Computed values

At the r2SCAN+rVV10 level, a single iridium adatom on silver (111) subjected to 3% in-plane biaxial compression (remark: functionals disagree on its spin) shows a shortest interatomic distance to Ag at the equilibrium adsorption site (lowest in energy) of 2.58 angstrom, an adsorption height at the most stable site, measured from the clean surface's topmost atom of 1.94 angstrom, a net atomic charge from Bader analysis at the most stable site of -0.28 e and an adatom spin moment magnitude (Hirshfeld) at the preferred adsorption site of 1.38 μB. At the GGA-PBEsol level, a single Ag adatom on two layers of pseudomorphic Ag on Pt(111) (remark: the added element's arrangement is assumed) shows a shortest interatomic distance to Ag at the equilibrium adsorption site (lowest in energy) of 2.70 angstrom, an adsorption height at the most stable site, measured from the clean surface's topmost atom of 2.13 angstrom, a net atomic charge from Bader analysis at the most stable site of 0.05 e, an adatom spin moment magnitude (Hirshfeld) at the preferred adsorption site of 0.00 μB and an energy of the hcp hollow relative to the fcc hollow of 0.005 eV.